Computed values

regular Sn-Al bond with added F near the interface of amorphous Al2O3 on SnO(001), 0.7 angstroms inside the SnO from interface 1
functional: r2SCAN+rVV10
remark: one site in one model; shallow levels aren't counted; the passivant doesn't stay bonded at the defect
stable charge across the gap of SnO: -1 e